formula; space group; case; theory; remark; result
tetragonal Ba4As2O; I4mm; -; B3LYP; -; calculated smallest direct gap 1.730 eV
cubic TiReCo4; F-43m; -; PBEsol+DMFT; -; "largest lasting moment of a d shell in the paramagnet 0.390 μB; largest instantaneous moment of a d shell 1.607 μB; mass enhancement of the quasiparticles 1.476"
cubic Hf2Pt6C; Fm-3m; -; PBEsol+SOC; -; density of states within about 0.2 eV of the Fermi level 0.740 states/eV per atom
rhombohedral Ba3ZnO4; R-3c; -; SG4; -; calculated band gap 2.02 eV
monoclinic HfZr3S3Se5; Cm; -; PET-OMat-S+D3(BJ) (machine-learned potential); -; formation energy -1.47 eV/atom
Zr2Sn2S5Se3; P3m1; at 8 GPa; HSE06+D3; -; "lattice constant a 3.596 Å; lattice constant c 21.91 Å; density 5.529 g/cm³; mean distance to the nearest neighbour 2.547 Å; shortest distance from Se to its first shell of neighbours 2.619 Å; longest distance from Se to its first shell of neighbours 2.638 Å"
BaGa4O7; Pmn21; -; HSE; -; "calculated smallest direct gap 4.547 eV; median energy of the optical transitions 11.74 eV"
cubic Pb2CoSbO6; Fm-3m; -; M06-SX; doubtful: the cells may be in different spin or electronic states, so their differences needn't come from the stated change; net magnetic moment 0.40 μB/atom
monoclinic Ag2Li2MoO4; C2/m; -; HSE; -; density of states within about 0.2 eV of the Fermi level 0.087 states/eV per atom
monoclinic CrMn2I6; C2/m; -; rev-vdW-DF2; -; volume 32.7 Å³/atom
monoclinic Sc3Ni2Si4; C2/m; -; GGA-PBEsol; -; volume 15.2 Å³/atom
tetragonal scheelite BiVO4; I4_1/a; -; r2SCANh; -; calculated band gap 3.27 eV
cubic PtFe15; Pm-3m; -; TM; -; "density of states within about 0.4 eV of the Fermi level 0.818 states/eV per atom; spin polarisation near the Fermi level 17.72 %; largest spin moment on one atom 2.437 μB"
Mg3LaSc2; P4/mmm; -; HSE12+SOC; -; volume 26.0 Å³/atom
rhombohedral In3GaNAs3; R3m; pressurized to 8 GPa; HSE; -; calculated band gap 0.00 eV
tetragonal CO2; P4_2/mnm; -; HSE06+D3; -; lowest optical phonon at the zone centre (negative if imaginary) 88.38 cm⁻¹